Simulation summary

Si vacancy near the interface of SiO2 on Si(001) under 1.5% biaxial tension, 2.1 Å into Si from interface 1, 4-fold Si-coordinated site by r²SCAN (remark: one site in one model; shallow levels aren't counted; the defect moves or rebonds away from this site; includes a wider rearrangement of the stack; its rebonding leaves an atom further out short of a bond) -> equilibrium trap charge state with E_F at E_v of Si 0.00 e, stable charge state with the Fermi level at the conduction band minimum of Si -1 e
V_Si near the interface of HfO2/SiO2 on Si(110), 4.4 Å into the Si from interface 4, the lower (110) face of Si against SiO2, at a site bonded to 4 Si by TASK (remark: one site in one model; shallow levels aren't counted; a nearby site is lower; a lower state of another sort isn't counted; a broken-symmetry spin state) -> equilibrium trap charge state with E_F at E_v of Si 0.00 e, stable charge state with the Fermi level at the conduction band minimum of Si -2 e